LDA run on TlGaO₂ (thallium gallium oxide) (Ima2) finished: hole mass (harmonic mean over directions) = 1.529 m_e
rVV10 run on MoO2Cl2 (Cc), neutral Cl vacancy (site 2 of 2), 30-atom cell finished: net spin moment of the cell = 1 μB
SCAN+rVV10 run on MgPt₄Zn₂Ge (magnesium platinum zinc germanide) (P4/mmm), Ni at the Zn position (next to 4 Ge and 8 Pt), 12.5% Ni finished: density of states within about 0.4 eV of the Fermi level = 0.260 states/eV per atom
GGA-PBEsol run on intermetallic Pt₃AgCu₄ (Pmm2) finished: bulk modulus = 199 GPa
GGA-PBEsol run on In4S3Se3 (Cm), neutral In vacancy (site 3 of 4), 30-atom cell, from the pure elements finished: defect formation energy = 3.6 eV
GGA-PBEsol run on NiGe₂ (nickel germanide) (Fm3̄m), (110) face, 10.0 Å film finished: density of states within about 0.2 eV of the Fermi level = 0.410 states/eV per atom
GAM run on CaIn₂S₄ (calcium indium sulfide) (I422) (remark: doubtful: it includes the strain energy of another functional's geometry) finished: energy of formation = -0.7 eV/atom
r²SCAN run on CsAgTeCl₆ (P312), (112̄0) face, 10.4 Å film (remark: doubtful: it includes the strain energy of another functional's geometry) finished: surface energy = 0.2 J/m2
GGA-PBEsol run on intermetallic CoPd₂ (Immm) finished: lattice constant a = 2.683 Å, lattice constant b = 3.697 Å, lattice constant c = 8.085 Å, density = 11.26 g/cm³, mean distance to the nearest neighbour = 2.620 Å, shortest distance between two atoms = 2.614 Å
HSEsol run on intermetallic Ca₂AgCu₂ (C2/c), (010) face, 8.4 Å film finished: work function = 3.1 eV
HSE run on Cs₂GeCl₄Br₂ (I4/mmm) finished: lattice constant a = 7.609 Å, lattice constant c = 10.48 Å, density = 3.504 g/cm³, mean distance to the nearest neighbour = 2.672 Å, shortest distance between two atoms = 2.309 Å
r²SCAN run on Cs2NiBr5 (I4mm), (100) surface, 15.0 Å film finished: electron affinity = 5.7 eV
optB86b-vdW run on Sr2GeO4 (Fddd), (010) surface, 10.4 Å film finished: ionization energy = 5.3 eV
r2SCAN+D3(BJ)-ATM run on SbSeCl (C2/m) finished: hole mass (harmonic mean over directions) = 0.564 m_e
PET-OMat-S+D3(BJ) (machine-learned potential) run on MgCu2TiS4 (I-4) finished: volume = 19 Å³/atom
HSE run on Ta2Nb7 (C2/m), (010) surface, 9.3 Å film (remark: doubtful: it includes the strain energy of another functional's geometry) finished: surface energy = 2.3 J/m2
LDA run on Mg2BN2Br (C2/c), (010) surface, 9.9 Å film finished: ionization energy = 5.5 eV
r²SCAN run on Ba2BiSbO6 (R-3) finished: energy of mixing from BaBiO3 and BaSbO3 in the R-3 structure = -141.6 meV/atom
HSE run on Y₄HfN₅ (yttrium hafnium nitride) (I4/m), (110) face, 21.3 Å film finished: work function = 1.8 eV
r²SCAN run on Cs₂ThI₆ (cesium thorium iodide) (Fm3̄m) (remark: doubtful) finished: hole mass (harmonic mean over directions) = 1.077 m_e
r²SCAN run on intermetallic Mg₄Ag₂Cu (R3̄m) finished: lattice constant a = 4.575 Å, lattice constant c = 22.00 Å
GGA-PBEsol run on Ba₈Pt₃S (barium platinum sulfide) (R3̄m) finished: density of states within about 0.4 eV of the Fermi level = 0.728 states/eV per atom, shear modulus (Hill average) = 6.41 GPa, Young's modulus (Hill average) = 16.92 GPa, elastic constant C11 = 34.59 GPa, elastic constant C12 = 13.20 GPa, elastic constant C13 = 8.36 GPa
HSE run on Sr₂CaBN₃ (P4/mmm), (110) face, 10.4 Å film finished: calculated band gap = 1.7 eV
r2SCAN+SOC run on Y2Pt3ZnGa4 (P-4m2), neutral Zn-on-Y antisite, 30-atom cell, from the pure elements (remark: doubtful: it includes the strain energy of another functional's geometry) finished: defect formation energy = 3.7 eV